r2SCAN+rVV10 gives rhombohedral Mg₂Hg₂Zn₃Te₇ [R3m] a volume per atom of 31.5 Å^3/atom.
PET-OMAD-S (machine-learned potential) predicts that rhombohedral CsGeH₃ [R3m] has a min. optical phonon freq. at Γ (imag. as negative) of 58.64 cm⁻¹.
r2SCAN+D3(BJ) predicts that orthorhombic AgHS [Aem2] (remark: doubtful: it relaxed to a cell whose proportions differ from the given one's by over 8%) has a calculated min. direct gap of 2.632 eV.
PBEsol gives orthorhombic ordered KBeAs₀.₂₅P₀.₇₅ [Imm2] an E_f of -0.42 eV/atom.